Computed values

InGaAs<sub>2</sub>(001)/Tm interface / DFT-r2SCAN / specific interfacial energy: -3.85 J/m^2
Si(001)/EuSi<sub>2</sub> interface / DFT-r2SCAN / specific interfacial energy: 1.22 J/m^2
BeTe(001)/CaSi interface / DFT-r2SCAN / specific interfacial energy: -0.672 J/m^2
ZnS(110)/Ba interface / DFT-r2SCAN / specific interfacial energy: -4.95 J/m^2